First-principles data

B–F bond cleavage in [B(OH)F$_2$-F]⁻ by OH⁻ in aqueous solution, 3 additional explicit water molecules, 1 M etchant, dissociative pathway by DLPNO-CCSD(T)/CBS//B3LYP-D4 plus ωB97M-V/SMD solvation (remark: this method missed its lab check; the change with temperature is unreliable; continuum solvation is poor at so high a charge) -> common logarithm of the transition-state theory (TST) rate per bond per second in 1 molar etchant at 80 °C -2.2